4H-silicon carbide, complex formed by a F-on-C substitution and a vanadium-on-Si substitution, 4H polytype, charge +3, spin 1/2, on the quasi-cubic site of C and the quasi-cubic site of Si, about C1 symmetry, nucleus: F with 1 Si at 1.82 Å, part of the defect, 2.82 Å from the atom with the most spin | r2SCAN on HSE06 geometries (remark: rough, as it's sensitive to the k-mesh; in a test radical the isotropic part was over 25% off the all-electron value) | isotropic part of the fluorine-19 hyperfine coupling: 10.0 MHz | anisotropic ¹⁹F hyperfine constant b (A∥ = a + 2b): 2.06 MHz
beta-gallium oxide [C2/m, #12], complex formed by a F-on-O substitution and a Ga monovacancy, charge -1, spin 1/2, on the Ga site with 4 O at a mean 1.84 Å and the O site with 3 Ga at a mean 1.91 Å, about Cs symmetry, nucleus: F with 2 Ga at 1.95 to 1.96 Å, part of the defect, 7.44 Å from the atom with the most spin | r2SCAN on HSE06 geometries (remark: in a test radical the isotropic part was over 25% off the all-electron value) | isotropic part of the fluorine-19 hyperfine coupling: 0.60 MHz | anisotropic ¹⁹F hyperfine constant b (A∥ = a + 2b): -0.25 MHz
ordered Hf0.5Zr0.5O2 [Pc, #7], complex formed by a F-on-O substitution and a Ga-on-Hf substitution, polar orthorhombic phase, Hf and Zr in alternate (001) planes, charge -1, spin 1/2, on the O site with 2 Hf and 1 Zr at a mean 2.11 Å, about C1 symmetry, nucleus: F with 1 Hf at 2.07 Å and 1 Zr at 2.20 Å, part of the defect, 2.54 Å from the atom with the most spin | PBEsol on HSE06 geometries (remark: this charge is never the stable one; in a test radical the isotropic part was over 25% off the all-electron value) | isotropic part of the fluorine-19 hyperfine coupling: 250 MHz | anisotropic ¹⁹F hyperfine constant b (A∥ = a + 2b): 26.2 MHz
theta-Al2O3 [C2/m], F on O's site next to N on O's site, charge +1, spin 1/2, on the O site with 3 Al at a mean 1.83 Å and the O site with 3 Al at a mean 1.79 Å, about C1 symmetry, nucleus: F with 2 Al at 1.80 to 2.09 Å, part of the defect, 2.79 Å from the atom with the most spin | HSE (remark: in a test radical the isotropic part was over 25% off the all-electron value) | isotropic part of the fluorine-19 hyperfine coupling: 6.45 MHz | anisotropic ¹⁹F hyperfine constant b (A∥ = a + 2b): 7.69 MHz